DFT results

* amorphous InGaZnO$_4$ with a low mass density of 5.53 g cm⁻³, In atom (bonded to 6 O; to 5 O without the defect; 3.66 Å from the defect) at an O vacancy (charge +2; the missing O was bonded to 1 In, 2 Ga and 1 Zn; nearest metals In at 2.4 Å, Ga at 2.5 Å, Zn at 2.5 Å, Ga at 2.7 Å and Ga at 3.3 Å): r²SCAN (remark: not checked against measurements; a learned potential made the glass; without the cell's charged background, about 0.2 eV higher per unit of positive charge; with the core hole its sign may differ) In 1s XPS binding energy shift (initial-state approximation) referenced to the mean of all In sites in the defect-free film 0.01 eV, defect-induced initial-state shift in the In 1s binding energy of the same atom 0.14 eV